Computed values

regular C-C bond with an added N atom near the SiO2/polar-face 4H-SiC interface (model 4), 1.1 Å into the 4H-SiC from interface 1, the Si face, (0001), of 4H-SiC against SiO2 by HISS (remark: one site in one model; one charge is only metastable; the defect moves or rebonds away from this site; the same calculation in HSE06 missed its lab check) -> (+3/+2) charge transition level above the VBM of 4H-SiC -0.55 eV